First-principles data

## purple plague (AuAl₂) (space group Fm-3m), Sn-for-Al substitution (Sn_{Al}), 1 in 16
DFT-r2SCAN results
density of states within about 0.4 eV of the Fermi level: 0.267 states/eV per atom

## TaW2MoP4 (space group P3m1), Sb substituting for P (next to 3 Mo and 3 W), 1 in 16
MS-B86bl results
density of states within about 0.4 eV of the Fermi level: 0.418 states/eV per atom

## MnPd5As (space group P4/mmm), neutral Mn interstitial, 28-atom cell, from the pure elements
MS-B86bl results
remark: doubtful: it includes the strain energy of another functional's geometry
formation energy: -0.09 eV

## Au2Ag (space group I4/mmm), neutral B interstitial, 27-atom cell, Ag-rich
optPBE-vdW results
remark: doubtful: it includes the strain energy of another functional's geometry
formation energy: 2.20 eV

## NbMoS₃Se (space group Pm)
HSE03 results
theoretical band gap: 0.00 eV

## BaCd2 (space group Imma)
MS0 results
density of states within about 0.2 eV of the Fermi level: 0.705 states/eV per atom

## RhCo (space group P3m1)
DFT-PBEsol results
density of states within about 0.4 eV of the Fermi level: 1.274 states/eV per atom
spin polarisation near the Fermi level: -12.67 %
largest spin moment on one atom: 1.888 μB

## Ba₃IrO₆(010) slab (space group C2/m), 12.0 Å film
DFT-r2SCAN results
remark: not the ground state
theoretical band gap: 0.48 eV

## Cs₂K₂CdAs₂ (space group R-3m)
DFT-r2SCAN results
bulk modulus: 14 GPa

## Li2CaMgCl6 (space group R3), Sc substituting for Ca, 1 in 4
DFT-r2SCAN results
lattice constant a: 6.454 Å
lattice constant c: 17.79 Å
mean distance from the doped site to its 6 nearest neighbours: 2.627 Å
change in volume per atom: -1.118 %

## SnZnSSe (space group R3m), sheet, 1 layer
rev-vdW-DF2 results
remark: doubtful
electron affinity: 4.10 eV

## RhMn₂NiSe₈ (space group C2/m)
DFT-HSE06 results
remark: not the ground state; doubtful: it includes the strain energy of another functional's geometry
formation energy: -0.45 eV/atom